DFT results

| Formula | Case | Method | Remark | 0 K thermochemical limit for the reaction [eV] |
|---|---|---|---|---|
| electron-induced dipolar dissociation of gaseous TaCl5(CO) into Cl⁻ and TaCl4(CO)⁺ | - | r²SCAN-D4//ωB97X-D3(BJ) | not checked against measurements | 7.22 |
| gas-phase dissociative electron attachment e⁻ + YHEt2 → YHEt + C2H5⁻ | - | r²SCAN-D4//ωB97X-D3(BJ) | not checked against measurements | 3.08 |
| the gas-phase dissociative electron attachment e⁻ + PdF4 → PdF3 + F⁻ | - | CCSD(T)//ωB97X-D3(BJ) | not checked against measurements | -1.88 |
| gas-phase ion-pair formation e⁻ + C3H8 → nPr⁺ (rearranged) + H⁻ + e⁻ | parent molecule: propane | ωB97M-V//ωB97X-D3(BJ) | not checked against measurements | 10.61 |
| gas-phase dissociative electron attachment e⁻ + SiH3CH2SiH2Me → SiH3CH2SiHCH3⁻ + H | parent molecule: 1,3-disilabutane | B2GP-PLYP-D3(BJ)//ωB97X-D3(BJ) | not checked against measurements | 2.74 |
| gas-phase DEA pathway from HfCl(NH2) to the fragment anion NH2⁻ and its neutral counterpart HfCl | - | r²SCAN-D4//ωB97X-D3(BJ) | not checked against measurements; the spin-orbit correction may lower a closed shell slightly too much | 4.01 |
| gas-phase dissociative ionization e⁻ + SiMe3(OH) → SiMe2(OH) + CH3⁺ + 2 e⁻ | - | B2GP-PLYP-D3(BJ)//ωB97X-D3(BJ) | not checked against measurements | 13.65 |
| gas-phase dissociative ionization e⁻ + SiMeBr → SiMe + Br⁺ + 2 e⁻ | - | CCSD(T)//ωB97X-D3(BJ) | not checked against measurements | 15.48 |
| electron-impact dissociative attachment of FeI2(CO)3 gas forming FeI(CO)3 and I⁻ | - | B2GP-PLYP-D3(BJ)//ωB97X-D3(BJ) | not checked against measurements; a ground state's spin is unsure | -2.04 |
| the gas-phase dissociative ionization e⁻ + RuH(PF3)3 → Ru(PF3)3 + H⁺ + 2 e⁻ | - | PBE0-D3(BJ)//ωB97X-D3(BJ) | not checked against measurements; a ground state's spin is unsure | 16.40 |
| dissociative electron attachment to gas-phase MoF5Cl yielding MoF5⁻ + Cl | - | CCSD(T)//ωB97X-D3(BJ) | not checked against measurements; a large triples correction | -1.34 |
| the gas-phase dissociative ionization e⁻ + LaEtCl2 → LaCl2⁺ + C2H5 + 2 e⁻ | - | r²SCAN-D4//ωB97X-D3(BJ) | not checked against measurements | 8.43 |
| gas-phase electron-impact dissociative ionization SiHClBr2 + e⁻ → H⁺ + SiClBr2 + 2e⁻ | - | B2GP-PLYP-D3(BJ)//ωB97X-D3(BJ) | not checked against measurements | 17.26 |
| gas-phase ion-pair formation e⁻ + BBr3(NCMe) → BBr3⁻ + MeCN⁺ + e⁻ | NCMe: acetonitrile | r²SCAN-D4//ωB97X-D3(BJ) | not checked against measurements | 11.13 |
| gas-phase DEA pathway from V(OH)2 to the fragment anion OH⁻ and its neutral counterpart V(OH) | - | r²SCAN-D4//ωB97X-D3(BJ) | not checked against measurements | 3.44 |
| the gas-phase ion-pair formation e⁻ + BHMe → BH⁻ + CH3⁺ + e⁻ | - | CCSD(T)//ωB97X-D3(BJ) | not checked against measurements | 13.13 |
| the gas-phase dissociative electron attachment e⁻ + Ru(CO)(PH3) → Ru(CO)⁻ + PH3 | - | B2GP-PLYP-D3(BJ)//ωB97X-D3(BJ) | not checked against measurements; a ground state's spin is unsure; spin-contaminated | 0.31 |
| electron-impact dissociative attachment of ZrCl3I gas forming ZrCl2I and Cl⁻ | - | r²SCAN-D4//ωB97X-D3(BJ) | not checked against measurements | 1.36 |
| gas-phase ion-pair formation e⁻ + TeMe(CF3) → Te(CF3)⁻ + CH3⁺ + e⁻ | - | PBE0-D3(BJ)//ωB97X-D3(BJ) | not checked against measurements | 9.77 |
| the gas-phase dissociative ionization e⁻ + SiMe3(OAc) → SiMe2(OAc)⁺ + CH3 + 2 e⁻ | - | B2GP-PLYP-D3(BJ)//ωB97X-D3(BJ) | not checked against measurements | 9.14 |
| gas-phase dissociative electron attachment e⁻ + tBuCHO → CH3C(CH2)(CH3)CHO + H⁻ | parent molecule: 2,2-dimethylpropanal | B2GP-PLYP-D3(BJ)//ωB97X-D3(BJ) | not checked against measurements | 3.72 |
| GaCl(NH2)⁻ formation through loss of neutral NH2 in DEA to gaseous GaCl(NH2)2 | - | B2GP-PLYP-D3(BJ)//ωB97X-D3(BJ) | not checked against measurements | 1.51 |
| gas-phase DEA pathway from Mg(OH)2 to the fragment anion OH⁻ and its neutral counterpart Mg(OH) | - | B2GP-PLYP-D3(BJ)//ωB97X-D3(BJ) | not checked against measurements | 2.89 |
| the gas-phase dissociative electron attachment e⁻ + TeCl(NHMe) → Te(NHMe) + Cl⁻ | - | B2GP-PLYP-D3(BJ)//ωB97X-D3(BJ) | not checked against measurements | -0.81 |